Computed values

According to HSE06 on r2SCAN geometries, the recoil ejection of Cl from the surface of chlorinated m-HfO2(-111) with 2.3 terminal Cl and 6.9 bridging Cl per nm² (PKA: outermost Cl, Cl-Hf bonds to the surface: 1, polar angle 50° from the outward normal, random unblocked azimuth, 1.31 nm² cell, 0 K) (remark: not checked against measurements) has a frozen-atom removal energy (to take neutral Cl far away with every atom frozen) of 5.23 eV.